| Formula | Space group | Theory | Average volume per atom [Å^3/atom] |
|---|---|---|---|
| YCo2Ga | Pmma, no. 51 | DFT (r2SCAN) | 16.5 |